Simulation summary

| Compound | Symmetry | Functional | Result |
|---|---|---|---|
| BaCaLa2Ni | P4/mmm | r²SCAN | principal EFG component V_zz at the Ba site 1.76 ×10²¹ V/m²; quadrupole asymmetry parameter for barium 0.00; abs(C_Q) for Ba 10.1 MHz; maximum barium nuclear quadrupole resonance (NQR) frequency 5.03 MHz; principal EFG component V_zz at the Ca site -5.86 ×10²¹ V/m²; quadrupole asymmetry parameter for calcium 0.00 |
| AgRh2Zr | P4/mmm | r²SCAN | ρλ along the worst axis 17.7 ×10⁻¹⁶ Ω m² |
| Sn2In3Rh6B2 | P-62m | r²SCAN | Re ε_r at 633 nm wavelength -1.1; imaginary dielectric function ε_2(633 nm) 16 |
| SbO5P | Fddd | r²SCAN | distance to the convex hull 45 meV/atom; atomisation energy per atom 4.77 eV atom⁻¹; crystallographic density D_x 4.49 g cm⁻³; formation enthalpy with spin-orbit coupling -1.888 eV atom⁻¹ |
| Y4PtAg3 | Pmm2 | r²SCAN | Bader partial charge averaged over Y sites 1.63 e; Bader partial charge averaged over Pt sites -2.08 e; Bader partial charge averaged over Ag sites -1.49 e |
| MnRaH9 | P63/mmc | r2SCAN with spin–orbit coupling | VB spin splitting 0.00 meV; spin-splitting coefficient α_VB 0.00 eV Å; conduction band spin-splitting energy 0.00 meV; spin-splitting strength α in the conduction band 0.00 eV Å |
| Am2O2At | C2/m | r²SCAN | principal EFG component V_zz at the At site 17.7 ×10²¹ V/m²; quadrupole asymmetry parameter for astatine 0.61 |
| Sn2SrP2 | R-3m | r2SCAN+rVV10 | bulk elastic modulus 51 GPa |
| Ag2Pd2Y3 | Cmmm | r²SCAN | CIELAB lightness 73; CIE a* 5; CIELAB b* 6; CIELAB chroma C* 8 |
| YHf5N6 | C2/m | r²SCAN | stiffness coefficient c46 40.5 GPa |
| GaAg2S3 | Imm2 | r²SCAN | ΔE_f -0.4 eV atom⁻¹ |
| Au4AgNi | P4/mmm | r²SCAN | DOS at E_F with SOC 0.40 per eV per atom |
| Ba3ThTe7 | Imm2 | r2SCAN+rVV10 | normalized first moment of the occupied Te 5s projected density of states about the VBM -10.18 eV; 5p-projected electron count per Te site in the occupied bands 4.7; normalized first moment of the occupied Te 5p projected density of states about the VBM -1.78 eV |
| AgInHfS3 | Cmcm | r²SCAN | 4d-projected electron count per Ag site in the occupied bands 9.8; normalized first moment of the occupied Ag 4d projected density of states about the VBM -3.91 eV; 5s-projected electron count per In site in the occupied bands 1.4; normalized first moment of the occupied In 5s projected density of states about the VBM -4.05 eV; 5p-projected electron count per In site in the occupied bands 1.5; 5d-projected electron count per Hf site in the occupied bands 2.6 |
| TaNTe | R-3m | r2SCAN+rVV10 | nearest-neighbour Ta–N distance 2.09 Å; nearest-neighbour Ta–Te distance 2.89 Å |
| Hf3NiAu2Al3 | P-62m | r²SCAN | absorption cross section per unit volume of a small sphere in water from 400 to 700 nm 14 μm²/μm³; absorption cross section per unit volume of a small sphere in water from 700 to 1350 nm 4.7 μm²/μm³ |
| ZnLa3O | Imma | r2SCAN+rVV10 | shear elastic modulus 25.0 GPa; elastic modulus 66.9 GPa; ν 0.34; crystallographic density D_x 6.66 g cm⁻³; bulk modulus 68.0 GPa; universal anisotropic index 0.26 |
| CoMg2Sc6 | Amm2 | r²SCAN | ρλ along the worst axis 47.4 ×10⁻¹⁶ Ω m²; spin polarization of the current 20 % |
| ZnNiCrO9P2 | Pnma | r2SCAN+U | electron DOS effective mass 5.9 mₑ; effective conduction band density of states (300 K) 3.6e+20 cm^-3; splitting between the lowest CB and the next like-spin CB 0.00 eV; energy of the opposite-spin conduction band minimum above the CBM 1.76 eV; m_h* 4.7 mₑ; m_dh* 4.2 mₑ |
| NiVLaP2 | I-4m2 | r²SCAN | nearest-neighbour Ni–P distance 2.31 Å; nearest-neighbour V–P distance 2.31 Å; nearest-neighbour La–P distance 3.18 Å |
| LiV2O2F3 | Cc | r2SCAN+U | average electron effective mass 5.10 mₑ |
| ordered CuGa0.5Al0.5Te2 | I-42m | r2SCAN+rVV10 | energy separation between the two highest valence bands 0.00 eV |
| C6H4BClF3NO2 | C2/c | r2SCAN+rVV10 | Bader partial charge averaged over F sites -0.67 e |
| Zn8Co | I4/mmm | r²SCAN | d(log moment)/d(log volume) 2.01; bulk modulus 104 GPa |